Simulation summary

At the r²SCAN level, CdHgZnTe3 in No. 156 shows an E_f of -0.42 eV atom⁻¹.
According to HSE, CaAuBi in No. 216 (remark: doubtful: it includes the strain energy of another functional's geometry) has an E_f of -0.77 eV atom⁻¹.
According to r2SCAN+D3(BJ)+SOC, Hf2TaS5Te in Cm (remark: doubtful: it includes the strain energy of another functional's geometry) has an E_f of -1.49 eV atom⁻¹.
According to PET-OMAD-S+D3(BJ) (machine-learned potential), Cu4Mg2SiGeSe4S4 in No. 38 has an E_f of -0.59 eV atom⁻¹.
At the HSE level, Ga2PSb in Pmc21 shows an E_f of -0.32 eV atom⁻¹.
At the LDA level, CuPd4O8 in R3m (remark: doubtful: it includes the strain energy of another functional's geometry) shows an E_f of -0.61 eV atom⁻¹.
At the LDA level, ScPdCu4 in No. 216 (remark: doubtful: it includes the strain energy of another functional's geometry) shows an E_f of -0.35 eV atom⁻¹.
According to rev-vdW-DF2, NbW2SSe5 in No. 8 has an E_f of -0.72 eV atom⁻¹.
According to optB86b-vdW, PdCo2NiGe2 in No. 156 (remark: doubtful: it includes the strain energy of another functional's geometry) has an E_f of -0.22 eV atom⁻¹.
At the r²SCAN level, NbNiAs in No. 62 shows an E_f of -0.59 eV atom⁻¹.
According to PET-OMAD-S (machine-learned potential), SrAgGa6 in P4/mmm has an E_f of -0.28 eV atom⁻¹.
At the GGA-PBEsol level, Nb3VAs4Te4 in No. 5 shows an E_f of -0.44 eV atom⁻¹.
According to r²SCAN, ordered Ta0.5Nb1.5O5 in No. 6 has an E_f of -2.89 eV atom⁻¹.
At the r2SCAN+SOC level, Nb4GeSe8 in F-43m (remark: doubtful: it includes the strain energy of another functional's geometry) shows an E_f of -0.85 eV atom⁻¹.
At the GGA-PBEsol level, Ru2CoNi2Al5 in No. 123 shows an E_f of -0.65 eV atom⁻¹.
According to HSE, ordered Mg0.5Hg0.5Se in No. 8 has an E_f of -0.86 eV atom⁻¹.
At the TM level, Pd2AgSn8 in No. 12 (remark: doubtful: it includes the strain energy of another functional's geometry) shows an E_f of -0.20 eV atom⁻¹.
According to GGA-PBEsol, RbZnInAs2 in No. 12 has an E_f of -0.31 eV atom⁻¹.
At the MACE-MPA-0 (machine-learned potential) level, PdNiCuIn2 in No. 156 shows an E_f of -0.22 eV atom⁻¹.
According to r²SCAN, Ca3Nb3Ir6Al2Zn in F222 has an E_f of -0.64 eV atom⁻¹.
At the r2SCAN+SOC level, Ti2W2C3 in No. 12 (remark: doubtful: it includes the strain energy of another functional's geometry) shows an E_f of -0.62 eV atom⁻¹.
At the HSE level, Ti2Ge in No. 139 (remark: doubtful: it includes the strain energy of another functional's geometry) shows an E_f of -0.62 eV atom⁻¹.
According to MS-B86bl, W5Cr in No. 12 (remark: doubtful: it includes the strain energy of another functional's geometry) has an E_f of 0.06 eV atom⁻¹.
At the r2SCAN+rVV10 level, a 2D sheet of Hf3Zr2SSe9 in No. 8 (1-layer-thick film) (remark: doubtful: it includes the strain energy of another functional's geometry) shows an E_f of -1.51 eV atom⁻¹.